Simulation summary

According to r²SCAN, Sr2Pt2Ag [C2/c] has a states at the Fermi level of 0.31 per eV per atom. At the r²SCAN level, PbPtTiO6 [P-31c] shows an electron mass (in the ab plane) of 0.67 m_e and an electron mass (along c) of 0.53 m_e. According to r²SCAN, double perovskite strontium zinc tungstate [P21/c] has a field gradient Vzz (Sr) of -3.32 ×10²¹ V/m², a field gradient's asymmetry (Sr) of 0.57, a quadrupole coupling size (Sr) of 24.5 MHz, a highest NQR line (Sr) of 3.98 MHz, a field gradient Vzz (Zn) of 0.34 ×10²¹ V/m² and a field gradient's asymmetry (Zn) of 0.18. According to r2SCAN+rVV10, C6H5FN2O4 [Pc] has an energy above hull of 210 meV/atom, a cohesive energy of 5.05 eV/atom and a density of 1.62 g/cm³. According to r²SCAN, Li2PaSe3 [Immm] has an electron mass (along a) of 2.2 m_e, an electron mass (along c) of 3.0 m_e and an electron mass (along b) of 11 m_e. According to r²SCAN, MgAg6Al6 [P6/mmm] has a reflectance (450 nm) of 72 %, a reflectance (550 nm) of 72 %, a reflectance (633 nm) of 69 % and a reflectance (650 nm) of 68 %. At the r²SCAN level, Sr2Pt7Ga12 [P-6] shows a volume of 17.5 Å³/atom. At the HSE06 level, Mn2FeNbO6 [R3] shows a calculated least direct gap of 2.80 eV. At the r2SCAN+U+rVV10 level, CuFe2Cl8 [C2/m] shows a formation energy of -0.88 eV/atom. At the r²SCAN level, CsRbGd2O4 [P-6m2] shows an electron mass (in the ab plane) of 0.47 m_e and an electron mass (along c) of 4.1 m_e. According to r2SCAN+rVV10, Na3HoBr6 [R3] has an electron density of states mass of 7.6 m_e, an effective density of conduction states at 300 K of 5.3e+20 per cm³, a distance to the next conduction band of 0.02 eV, a hole mass of 4.2 m_e, a hole density of states mass of 4.5 m_e and an effective density of valence states at 300 K of 2.4e+20 per cm³. According to r2SCAN+U, NaMn3(CO3)4 [R32] has a nearest neighbours (C–O) of 1.27 Å, a nearest neighbours (Mn–O) of 2.06 Å and a nearest neighbours (Na–O) of 2.45 Å. At the r²SCAN level, BaCa2Rh [Cmcm] shows a permittivity at 633 nm (ε1) of -2.1 and a permittivity at 633 nm (ε2) of 14. According to r²SCAN, the 119Sn nuclear gamma resonance (NGR) spectrum of Mg3Au2Sn [P4/mmm] has an isomer shift against CaSnO3 or SnO2 (Sn) of 2.48 mm/s, a quadrupole splitting (Sn) of 0.56 mm/s, a field gradient Vzz (Sn) of -6.72 ×10²¹ V/m² and a field gradient's asymmetry (Sn) of 0.00. At the r²SCAN level, Ag2Au9Ge [P4/mmm] shows a mean Bader basin volume (Ag) of 15.2 Å³, a mean Bader basin volume (Au) of 18.3 Å³ and a mean Bader basin volume (Ge) of 15.2 Å³. According to r²SCAN, MnPtCu2 [P4/mmm] has a volume of 13.3 Å³/atom. According to r²SCAN, NpAl3 [Pm-3m] has a field gradient Vzz (Al) of 2.56 ×10²¹ V/m², a field gradient's asymmetry (Al) of 0.00, a quadrupole coupling size (Al) of 9.07 MHz and a highest NQR line (Al) of 2.72 MHz. At the r²SCAN level, Ru2GaGe [P4/mmm] shows a volume of 13.5 Å³/atom. According to r²SCAN, La2InN [Cmcm] has a states at the Fermi level per eV per atom of its element (La 5d) of 0.70, a states at the Fermi level per eV per atom of its element (La 4f) of 0.11, a states at the Fermi level per eV per atom of its element (In 5s) of 0.026, a states at the Fermi level per eV per atom of its element (In 5p) of 0.36 and a states at the Fermi level per eV per atom of its element (N 2p) of 0.089. According to r²SCAN, M-type lutetium orthotantalate [C2/c] has an electron density of states mass of 3.7 m_e, an effective density of conduction states at 300 K of 1.8e+20 per cm³, a distance to the next conduction band of 0.07 eV, a hole mass of 2.4 m_e, a hole density of states mass of 3.0 m_e and an effective density of valence states at 300 K of 1.3e+20 per cm³. At the r2SCAN+rVV10 level, LaAgSnSe3 [Cmcm] shows a band centre from the valence band top (filled shells, Sn 5s) of -5.72 eV, an electrons per atom (filled shells, Sn 5p) of 1.6, an electrons per atom (filled shells, Se 4p) of 4.6 and a band centre from the valence band top (filled shells, Se 4p) of -2.23 eV. At the r²SCAN level, DyPtAl [Pnma] shows a field gradient Vzz (Al) of -1.15 ×10²¹ V/m², a field gradient's asymmetry (Al) of 0.66, a quadrupole coupling size (Al) of 4.08 MHz and a highest NQR line (Al) of 1.14 MHz. At the r²SCAN level, Ca2Pd4ZnGe3 [P-4m2] shows a permittivity at 633 nm (ε1) of -10 and a permittivity at 633 nm (ε2) of 11. According to r2SCAN+rVV10, AgMg3Cl8 [C2/m] has an electron mass (along b) of 8.6 m_e, an electron mass (at 10° from c) of 13 m_e and an electron mass (at 10° from the normal to the bc plane) of 30 m_e.